compound, system, theory, remark, quadrupole coupling C_Q of ⁶⁷Zn [MHz], field-gradient asymmetry η
amorphous InGaZnO4 quenched at 270 K/ps, "Zn atom (neighbours O at 1.93, 2.10 and 2.13 Å; H at 1.62 Å; nearest metal Zn at 2.87 Å; 1.62 Å from the defect) at an O vacancy holding two H (charge +2; as one H on metal and a hydroxyl; the missing O was bonded to 3 Zn; nearest metals Zn at 1.8 Å, Zn at 2.2 Å, Zn at 2.5 Å, Zn at 3.2 Å and In at 3.7 Å)", LAK on r²SCAN geometries, "such values missed their lab check; a learned potential made the glass; the sign means little, as η is near 1", -28.2, 0.93